R3m GeTe(11-20) on Pm-3m BaZrO3(110)
functional: r²SCAN+rVV10
work of separation W_sep: 1.16 J m-2
closest atomic contact across the interface: 1.89 angstrom
interface dipole: 1.50 eV

tetragonal ThOTe (001)/trigonal SrMg2Sb2 (0001)
functional: r²SCAN+rVV10 with HSE06 band edges
hole barrier from the film into the substrate: -0.841 eV
electron barrier from the substrate into the film: -1.59 eV

P21/m ZrTe3(001) on Cmcm CaPtO3(010)
functional: r²SCAN+rVV10
closest atomic contact across the interface: 3.18 angstrom
interface dipole: 3.22 eV

Fm-3m CaSe(100) on I-42d MgGeAs2(001)
functional: r²SCAN+rVV10 with HSE06 band edges
hole barrier from the film into the substrate: -1.15 eV
electron barrier from the substrate into the film: 0.179 eV

hexagonal LiO (10-12) with a hexagonal VP (10-10) overlayer
functional: r²SCAN+rVV10
remark: this method failed a lab check: work of separation
work of separation W_sep: 2.82 J m-2

cubic LaRh2 (111) with a cubic YRh2 (111) overlayer
functional: r²SCAN+rVV10
work of separation W_sep: 4.16 J m-2
closest atomic contact across the interface: 2.66 angstrom
ΔΦ (film relative to the substrate): -0.656 eV

Sb2Te2Se on MoTeS
functional: HSE06 with r²SCAN's spin-orbit shift
calculated band gap of the bottom layer: 1.49 eV
calculated band gap of the top layer: 0.762 eV

Sb(0001) on TiO2(101) (anatase structure)
functional: r²SCAN+rVV10
equilibrium interface separation deq: 2.55 angstrom

tetragonal IrO2 (100)/cubic SiC2N4 (110) interface, lattice match 2
functional: r²SCAN+rVV10 with HSE06 band edges
remark: this method failed a lab check: a barrier's change between two metals on one substrate
ΦBn: 3.41 eV
ΦBp: 2.15 eV

P21/m ZrSe3(001) on Ima2 Ca2Ga2O5(010)
functional: r²SCAN+rVV10 with HSE06 band edges
hole barrier from the film into the substrate: 1.00 eV
electron barrier from the substrate into the film: -2.06 eV

tetragonal CuInSe2 (101) with a hexagonal CdS (10-10) overlayer
functional: r²SCAN+rVV10
work of separation W_sep: 0.624 J m-2
closest atomic contact across the interface: 2.53 angstrom
interface dipole: -0.322 eV

Pnma Ni2Si(101) on P63/mmc BN(0001)
functional: r²SCAN+rVV10 with HSE06 band edges
remark: this method failed a lab check: a barrier's change between two metals on one substrate
ΦBn: 2.53 eV
ΦBp: 2.99 eV

tetragonal LuVO4 (110)/rhombohedral Y6WO12 (01-12)
functional: r²SCAN+rVV10 with HSE06 band edges
hole barrier from the film into the substrate: -0.741 eV
electron barrier from the substrate into the film: -0.737 eV

MnNi2 (I41/amd), (112) surface
functional: r2SCAN meta-GGA
surface energy: 2.31 J m-2

cubic BaO (100)/cubic GaP (110), lattice match 2
functional: r²SCAN+rVV10 with HSE06 band edges
hole barrier from the film into the substrate: -0.972 eV
electron barrier from the substrate into the film: 0.0422 eV

rhombohedral MgB9N (0001)/cubic K2SiF6 (111)
functional: r²SCAN+rVV10 with HSE06 band edges
hole barrier from the film into the substrate: 5.96 eV
electron barrier from the substrate into the film: -1.89 eV